Calculated properties

1. amorphous oxide of In and Ga in the atomic ratio 1:1, O atom (bonded to 4 In; 3.95 Å from the defect) at an O vacancy (charge 0; the missing O was bonded to 2 In and 1 Ga; nearest metals In at 1.6 Å, In at 1.8 Å, Ga at 2.2 Å, Ga at 3.6 Å and Ga at 3.7 Å): LAK on r2SCAN geometries (remark: such values missed their lab check; a learned potential made the glass) quadrupole coupling C_Q of ¹⁷O 3.04 MHz
2. Ga1 In1 O4 Zn1 (P2/m), Hf_In–Zn_Ga, cations ordered, energetically most favourable configuration at each charge: DD-r2SCAN (remark: the supercell may bias an open shell's anisotropy; not checked against measurements) lowest principal value of the elastic dipole (positive if it expands the crystal) (charge +1, Fermi level at the valence band top) 1.5 eV, middle principal value of the elastic dipole (positive if it expands the crystal) (charge +1, Fermi level at the valence band top) 3.5 eV, highest principal value of the elastic dipole (positive if it expands the crystal) (charge +1, Fermi level at the valence band top) 8.2 eV
3. the gas-phase dissociative ionization e⁻ + WCl2Br → WCl2⁺ + Br + 2 e⁻: ωB97M-V//ωB97X-D3(BJ) (remark: not checked against measurements) thermochemical threshold energy at 0 K 11.78 eV
4. nonpolar layered hexagonal AlN in which the layers are held flat and boron substitutes for 16.7% of the cations by filling neighboring basal layers in sequence, σ = 0, Al40B8N48 supercell: DFT-LDA (remark: not checked against measurements) lattice constant a 3.179 Å, lattice constant c 4.329 Å
5. Al3 Os2 (I4/mmm), jump of one matrix aluminum atom into an adjacent vacant aluminum site, Al vacancy-mediated jump 2a→4e of the atom, jump length 2.78 Å, Δ(x, y, z) = (0, 0, 0.2) in units of the lattice vectors: r²SCAN (remark: not checked against measurements) energy barrier 2.19 eV, energy barrier of the reverse jump 0.82 eV
6. w-ZnO:Cd with Cd at 8.33% of cation sites, fully relaxed Zn44Cd4O48 supercell, one special quasi-random structure: r2SCAN+rVV10 effective coordination number of Zn 4.0, mean bond length of Zn 1.969 Å, effective coordination number of Cd 4.0, mean bond length of Cd 2.166 Å, effective coordination number of O 3.9, mean bond length of O 1.978 Å
7. gaseous AlMe2Br, name: bromodimethylaluminium: B2GP-PLYP-D3(BJ)//ωB97X-D3(BJ) vertical ionization energy 9.92 eV, adiabatic ionization energy 9.38 eV
8. RhCl(CO)2 on H/Rh(111) at an H precoverage of 6.0 atoms/nm², slab cell with a surface area of 1.01 nm²: RPBE//rev-vdW-DF2 (remark: the same calculation in rev-vdW-DF2 missed its lab check on clean surfaces) adsorption energy (negative if bound) -1.68 eV, change in adsorption energy from the clean surface (positive if weaker) 0.24 eV
9. reaction IrI3(g) + e⁻ → IrI2⁺(g) + I(g) + 2e⁻: CCSD(T)//ωB97X-D3(BJ) (remark: not checked against measurements; includes a large, rough spin-orbit shift; a ground state's spin is unsure) thermochemical threshold energy at 0 K 10.36 eV
10. amorphous oxide of In and Zn in the atomic ratio 1:2, Zn atom (bonded to 5 O; 2.87 Å from the defect) at an O vacancy holding one H (charge +1; as H on metal; the missing O was bonded to 4 In; nearest metals In at 1.9 Å, In at 2.2 Å, In at 2.5 Å, Zn at 2.9 Å and In at 2.9 Å): LAK on r2SCAN geometries (remark: such values missed their lab check; a learned potential made the glass) quadrupole coupling C_Q of ⁶⁷Zn 13.1 MHz
11. Al2 Cu1 (I4/mcm), unsupported 0.99-nm-thick nanosheet with (110) faces, made, 9-layer slab, Al-terminated on both sides, outermost Al–Al interlayer spacing 1.35 Å before relaxation, ordered O adlayer on the top surface at 4.9 atoms/nm²: r²SCAN (remark: not checked against measurements) adsorption energy per O atom (against ½ O2, negative if bound, without zero-point energy) -4.23 eV
12. clean Co(0001), ordered monolayer of the phosphonic acid C2H7O3P (R-PO(OH)2 → RPO3H* + ½ H2, R = ethyl), molecules packed at 3.81 per nm², 1 to a cell: rev-vdW-DF2 (remark: this kind of calculation missed its lab check) monolayer thickness (from the uncoated surface's top atom to the molecules', not counting H) 4.6 Å
13. Al1 N1 (P63mc), WZ, [0001] compression, other σij = 0: RPBE true compressive stress (at 0.8% compressive strain) 2.45 GPa, true compressive stress (at 2% compressive strain) 5.95 GPa, true compressive stress (at 4% compressive strain) 11.1 GPa, true compressive stress (at 6% compressive strain) 15.1 GPa, true compressive stress (at 8% compressive strain) 17.2 GPa, true compressive stress (at 8.8% compressive strain) 17.4 GPa
14. amorphous SiO2 with 1.4 free OH groups per nm², one impact of a neutral 25 eV Ar atom, incident along the normal, aimed at a point 0.1 Å from the highest Si atom, on a line that passes 1.28 Å from O at the top and 1.96 Å from H 0.1 Å above the top, slab at 0 K, at the moment of the greatest force on the projectile: RPBE on r2SCAN geometries (remark: not checked against measurements; one trajectory, not a mean; a learned potential made the glass) potential energy (relative to the slab at rest and the projectile far away) 12.54 eV
15. wurtzite GaN (P63mc), interstitial Pt, net spin 0 μB at charge +4 and 1 μB at charge +3: HSE (remark: one charge is never the lowest (negative U)) transition level above valence band (+4/+3) 0.21 eV, transition level below conduction band (+4/+3) 3.00 eV
16. N-doped Mo(111) (one substitutional dopant, site 2.5 Å below the surface), N displaced from the lattice site after relaxation: r2SCAN+rVV10 on rescaled rev-vdW-DF2 geometries (remark: the same calculation in rev-vdW-DF2 missed its lab check on pure metals; metastable, as a structure with a displaced host atom lies lower) substitution energy (N taken from gaseous NH3 minus 3/2 H2, Mo returned to solid Mo) 2.48 eV, segregation energy (from the like site 5.2 Å deep, negative if this site is favored) -0.27 eV
17. ligand-exchange pathway from Si(OCH3)4 + Al(CH3)3 to Si(CH3)(OCH3)3 + Al(CH3O)(CH3)2 in the gas phase: ωB97M-V//ωB97X-D3(BJ) Eckart tunneling factor at the highest transition state (100 °C) 1, Eckart tunneling factor at the highest transition state (200 °C) 1, Eckart tunneling factor at the highest transition state (300 °C) 1, Eckart tunneling factor at the highest transition state (400 °C) 1
18. In-Ga-Zn oxide (amorphous, 1:3:6 metal atomic ratio), O atom (bonded to 1 Ga and 3 Zn; 3.16 Å from the defect) at an O vacancy holding two H (charge +2; as one H on metal and a hydroxyl; the missing O was bonded to 1 Ga and 3 Zn; nearest metals Ga at 1.8 Å, Zn at 2.1 Å, Zn at 2.3 Å, Zn at 2.8 Å and Zn at 3.3 Å): r²SCAN (remark: such values missed their lab check; a learned potential made the glass; the structure isn't a minimum in HSE06) quadrupole coupling C_Q of ¹⁷O 3.65 MHz, field-gradient asymmetry η 0.10
19. glassy Ga2O3, O atom (neighbours Ga at 1.87 Å (which has 4 O), Ga at 1.88 Å (5 O), Ga at 1.89 Å (4 O); 2.4 Å from the defect) at an O vacancy (charge 0; the missing O was bonded to 4 Ga; nearest metals Ga at 1.5 Å, Ga at 1.8 Å, Ga at 2.3 Å, Ga at 2.3 Å and Ga at 3.4 Å): LAK ΔSCF on r2SCAN geometries (remark: not checked against measurements; a learned potential made the glass) core-level O 1s binding-energy shift (relative to its element's mean in the defect-free film) 0.49 eV
20. (110) face of tungsten with a half monolayer of atomic oxygen adsorbed in threefold hollow positions (2×1 periodicity), HfCl4 adsorbed, in-plane cell area 1.13 nm²: transition-state theory on optB88-vdW//r2SCAN+rVV10 (remark: not checked against measurements) Arrhenius activation energy of molecular desorption (250 °C) 1.71 eV, log10 of the rate constant of molecular desorption in s⁻¹ (150 °C) -3.1, log10 of the rate constant of molecular desorption in s⁻¹ (250 °C) 0.8, log10 of the rate constant of molecular desorption in s⁻¹ (350 °C) 3.4, log10 of the rate constant of molecular desorption in s⁻¹ (450 °C) 5.3
21. α-Al2O3 (R-3c), Hf on Al's site next to interstitial O, charge +1, C1 symmetry: PBEsol at r2SCAN's lattice bond length O-O (at the defect) 1.420 Å
22. Al3 Sc1 (Pm-3m), H_i defect, lowest-energy site, H coordinated by 2 Al and 2 Sc: r²SCAN shortest H-Al distance 1.82 Å, shortest H-Sc distance 2.07 Å, distance of H from the nearest ideal Al site 1.69 Å
23. amorphous In-Ga oxide (In:Ga = 2:1), In atom (bonded to 6 O at 2.10 to 2.39 Å), defect-free, quenched sample 1: LAK on r2SCAN geometries (remark: such values missed their lab check, which had only other elements; a learned potential made the glass) quadrupole coupling C_Q of ¹¹⁵In -141 MHz
24. the gas-phase dissociative electron attachment e⁻ + HfMeF → HfMe⁻ + F: B2GP-PLYP-D3(BJ)//ωB97X-D3(BJ) (remark: not checked against measurements; the spin-orbit correction may lower a closed shell slightly too much) thermochemical threshold energy at 0 K 6.81 eV
25. the gas-phase silylation Si(CH3)4 + SiH4 → CH3Si(CH3)2SiH3 + CH4: ωB97X-D3(BJ) activation entropy at 298 K and 1 bar (from separated reactants, singlet path) -119.9 J/(mol K), zero-point contribution to the activation enthalpy (from separated reactants, singlet path) -0.8 kJ/mol
26. fcc Ir (Fm-3m), Au_Ir defect: r²SCAN (remark: the same calculation in PBEsol missed its lab check) isotropic principal value of the elastic dipole (positive if it expands the crystal) 6.9 eV
27. a parallel bilayer of SnS2 on GaS sliding from AbbA BcA to AbbA CaB stacking, sites lettered from the bottom, anions in capitals, strained to a common lattice: DFT-LDA (remark: not checked against measurements; the LDA lacks long-range dispersion) interlayer binding energy (in AbbA BcA stacking) 9.40 meV/Å²
28. gaseous B2Cl4, name: diboron tetrachloride: binary-encounter-Bethe (BEB) theory on Hartree-Fock orbitals with an ωB97M-V threshold (remark: not checked against measurements) peak total electron-impact ionization cross section 14.9 Å², electron energy at the peak of the ionization cross section 72 eV
29. w-Ga0.75Sc0.25N:In with In at 8.33% of cation sites, fully relaxed Ga32Sc12In4N48 supercell, one special quasi-random structure: r2SCAN+rVV10 mean Bader charge of Ga 1.65 e, mean Bader charge of In 1.55 e, mean Bader charge of Sc 1.90 e, mean Bader charge of N -1.70 e
30. gaseous GaCl2(OiPr)⁺, doublet, cation of: dichloro(isopropoxo)gallium: ωB97X-D3(BJ) (remark: the ion is at best metastable) Ga-Cl distance (center to ligand) 2.063 Å, Ga-O distance 1.928 Å, Cl-Ga-Cl angle 141 degrees, smallest Cl-Ga-O angle 109 degrees, largest Cl-Ga-O angle 110 degrees
31. Ru(0001) with 4.0×10¹⁴ Cl/cm² on its terrace, etch step *RuCl3 + *Cl → RuCl4(g) (the Ru is an adatom, and takes Cl from the terrace), 1.01 nm² slab cell: RPBE//r2SCAN+rVV10 (remark: not checked against measurements; its electronic state is in doubt) reaction energy (to the adsorbed products, before desorption) -0.20 eV, reaction energy (to the adsorbed product in its lowest form found) -0.36 eV
32. gas-phase reaction CH3N(CH3)CHCHN(CH3)CH3 → 2 CH3N(CH)CH3: ωB97M(2)//PBE0-D3(BJ) (remark: not checked against measurements) reaction enthalpy at 298 K 355.3 kJ/mol